DFT results

- lutetium tin iodide (Lu2SnI2) (P-3m1): r2SCAN+rVV10, for the best-conducting or the mean polarisation photon energy at which transitions between bands give an ε2 of 1 for the best-conducting or the mean polarisation 0.63 eV
- zirconium trichloride (ZrCl3) (P63/mcm): r2SCAN, for the best-conducting or the mean polarisation photon energy at which transitions between bands give an ε2 of 1 for the best-conducting or the mean polarisation 0.41 eV, energy of the lowest plasmon for the best-conducting or the mean polarisation 2.41 eV
- NaCaTa2O6 (Amm2): r2SCAN+rVV10, for the best-conducting or the mean polarisation photon energy at which transitions between bands give an ε2 of 1 for the best-conducting or the mean polarisation 0.94 eV, energy of the lowest plasmon for the best-conducting or the mean polarisation 2.06 eV
- barium gallium antimonide (Ba7Ga4Sb9) (Pmmn): r2SCAN+rVV10, for the best-conducting or the mean polarisation photon energy at which transitions between bands give an ε2 of 1 for the best-conducting or the mean polarisation 0.67 eV
- SrPtAs (P-6m2): r2SCAN, for the best-conducting or the mean polarisation photon energy at which transitions between bands give an ε2 of 1 for the best-conducting or the mean polarisation 1.06 eV, energy of the lowest plasmon for the best-conducting or the mean polarisation 1.07 eV
- Sc2PbC (P63/mmc): r2SCAN, for the best-conducting or the mean polarisation photon energy at which transitions between bands give an ε2 of 1 for the best-conducting or the mean polarisation 0.31 eV
- 2H-TaTe2 (P63/mmc): r2SCAN+rVV10, for the best-conducting or the mean polarisation photon energy at which transitions between bands give an ε2 of 1 for the best-conducting or the mean polarisation 0.56 eV, energy of the lowest plasmon for the best-conducting or the mean polarisation 0.57 eV
- YGaBr (P-3m1): r2SCAN+rVV10, for the best-conducting or the mean polarisation photon energy at which transitions between bands give an ε2 of 1 for the best-conducting or the mean polarisation 0.53 eV
- tin telluride (SnTe) (Pnma): r2SCAN, for the best-conducting or the mean polarisation photon energy at which transitions between bands give an ε2 of 1 for the best-conducting or the mean polarisation 0.76 eV
- strontium iridium nitride (SrIrN) (P4/mmm): r2SCAN, for the best-conducting or the mean polarisation photon energy at which transitions between bands give an ε2 of 1 for the best-conducting or the mean polarisation 1.03 eV, energy of the lowest plasmon for the best-conducting or the mean polarisation 4.83 eV
- sodium copper oxide (NaCu2O3) (Cmmm): r2SCAN, for the best-conducting or the mean polarisation photon energy at which transitions between bands give an ε2 of 1 for the best-conducting or the mean polarisation 0.56 eV
- 1T-TaS2 (P-3m1): r2SCAN, for the best-conducting or the mean polarisation photon energy at which transitions between bands give an ε2 of 1 for the best-conducting or the mean polarisation 0.73 eV, energy of the lowest plasmon for the best-conducting or the mean polarisation 21.35 eV
- cesium scandium chloride (CsScCl3) (P63/mmc): r2SCAN+rVV10, for the best-conducting or the mean polarisation photon energy at which transitions between bands give an ε2 of 1 for the best-conducting or the mean polarisation 5.94 eV
- CsPd4Si4 (I4/m): r2SCAN+rVV10, for the best-conducting or the mean polarisation photon energy at which transitions between bands give an ε2 of 1 for the best-conducting or the mean polarisation 0.70 eV, energy of the lowest plasmon for the best-conducting or the mean polarisation 0.73 eV
- calcium mercury nitride (Ca2HgN) (R-3m): r2SCAN+rVV10, for the best-conducting or the mean polarisation photon energy at which transitions between bands give an ε2 of 1 for the best-conducting or the mean polarisation 0.45 eV, energy of the lowest plasmon for the best-conducting or the mean polarisation 1.84 eV
- NaHfSeS (R-3m): r2SCAN+rVV10, for the best-conducting or the mean polarisation photon energy at which transitions between bands give an ε2 of 1 for the best-conducting or the mean polarisation 2.24 eV, energy of the lowest plasmon for the best-conducting or the mean polarisation 1.82 eV
- hafnium iodide (HfI) (P4/nmm): r2SCAN, for the best-conducting or the mean polarisation photon energy at which transitions between bands give an ε2 of 1 for the best-conducting or the mean polarisation 0.57 eV, energy of the lowest plasmon for the best-conducting or the mean polarisation 4.55 eV
- KNa2Ni2N2 (Immm): r2SCAN+rVV10, for the best-conducting or the mean polarisation photon energy at which transitions between bands give an ε2 of 1 for the best-conducting or the mean polarisation 3.90 eV, energy of the lowest plasmon for the best-conducting or the mean polarisation 3.71 eV
- CaTaN2 (P63/mmc): r2SCAN, for the best-conducting or the mean polarisation photon energy at which transitions between bands give an ε2 of 1 for the best-conducting or the mean polarisation 0.32 eV, energy of the lowest plasmon for the best-conducting or the mean polarisation 1.92 eV
- bismuth monoxide (BiO) (R-3m): r2SCAN+rVV10, for the best-conducting or the mean polarisation photon energy at which transitions between bands give an ε2 of 1 for the best-conducting or the mean polarisation 1.20 eV, energy of the lowest plasmon for the best-conducting or the mean polarisation 9.66 eV
- Li3AsI (P63/mmc): r2SCAN+rVV10, for the best-conducting or the mean polarisation photon energy at which transitions between bands give an ε2 of 1 for the best-conducting or the mean polarisation 1.06 eV, energy of the lowest plasmon for the best-conducting or the mean polarisation 2.23 eV
- strontium silver oxide (SrAgO2) (P4/mmm): r2SCAN+rVV10, for the best-conducting or the mean polarisation photon energy at which transitions between bands give an ε2 of 1 for the best-conducting or the mean polarisation 2.21 eV, energy of the lowest plasmon for the best-conducting or the mean polarisation 2.33 eV
- W2NaO2Br6 (Immm): r2SCAN+rVV10, for the best-conducting or the mean polarisation photon energy at which transitions between bands give an ε2 of 1 for the best-conducting or the mean polarisation 1.80 eV, energy of the lowest plasmon for the best-conducting or the mean polarisation 1.24 eV
- calcium lead palladium oxide (CaPb2PdO6) (Cmmm): r2SCAN, for the best-conducting or the mean polarisation photon energy at which transitions between bands give an ε2 of 1 for the best-conducting or the mean polarisation 0.83 eV